Simulation summary

Crystal	Space group	Case	Theory	Density of states within about 0.4 eV of the Fermi level [states/eV per atom]
V₂InC	#194	-	BLYP	0.710
ordered MgAu₂Al₀.₅Ga₀.₅	#164	1/1 superlattice	WC	0.223